[DFT (r2SCAN)] interstitially incorporated W in amorphous HfAl2O5, total cell charge +5, mean over cells of the lowest-energy site (remark: this method missed its lab check; a learned potential made the glass): separation of the tungsten atom from its closest neighbor = 1.82 Å